Computed values

Compound; Space group; Method; Remark; B_0 [GPa]
Fe3Co2PdNi6; Pm, no. 6; EAM (force field); -; 154
Pd7Co; I4/mmm; MACE-MPA-0 (machine-learned potential); not the ground state; 152
Sc2S2Te; Immm, no. 71; PET-MAD-S 1.6 (machine-learned potential); -; 53
Ru2NiGeSi2; P4/mmm, no. 123; DFT (PBEsol); -; 235
GdSH; P-6m2; MACE-MPA-0 (machine-learned potential); -; 85
Nb2Mg; I4/mmm, no. 139; DFT (PBEsol); -; 95
CuCoPtPd; Pmmm, no. 47; EAM (force field); -; 199
Y2ScAlN4; C2/m; DFT (PBEsol); -; 189
ScSeS; P-1, no. 2; DFT-LDA; -; 66
Mg2CoO3; Immm, no. 71; rigid-ion Morse (force field); not the ground state; 165
CrRh; Amm2, no. 38; MACE-MPA-0 (machine-learned potential); -; 178
Rb6OSe2; P-3m1, no. 164; MACE-MPA-0 (machine-learned potential); -; 14
CoPt4Zn; P4/mmm, no. 123; rVV10; -; 202
YCdAsO; P4/nmm; DFT (PBEsol); -; 77
TiPd3Si5; Imm2, no. 44; MACE-MPA-0 (machine-learned potential); -; 143
C24H15F6O8PTe8; P-1; r2SCAN+D3(BJ); doubtful: the cell is unstable against strain in DFT; 16
Cs6O2ClBr; Cmmm, no. 65; r2SCAN meta-GGA; -; 18
Ru4Au5; I4/mmm, no. 139; r2SCAN meta-GGA; -; 201
Fe2Co2Ga; R-3m, no. 166; DFT (PBEsol); -; 205
Ba2SnOS3; Immm, no. 71; DFT (PBEsol); -; 64
Na5AgAs2; R-3m; DFT (PBEsol); -; 28
HfMnRhGe; F-43m, no. 216; DFT-LDA; -; 225
Cu3NbSe3Te; R3m, no. 160; PET-OMat-S+D3(BJ) (machine-learned potential); -; 42
Hf8NiAu3; P4/mmm, no. 123; PET-OMat-S (machine-learned potential); -; 128